{"compound": "*SiH3SiH2SiH2 → *SiH3SiH2 + *SiH2 on the Si-terminated (111) facet of C54-TiSi2", "method": "harmonic transition-state theory on optB88-vdW//rev-vdW-DF2", "remark": "the same calculation in rev-vdW-DF2 missed its lab check on barriers", "200 °C forward rate constant, log10(k/s⁻¹)": 7.2, "300 °C forward rate constant, log10(k/s⁻¹)": 8.3, "400 °C forward rate constant, log10(k/s⁻¹)": 9.0, "log10(k_rev/s⁻¹) at 300 °C, per site at unit coverages": 6.5}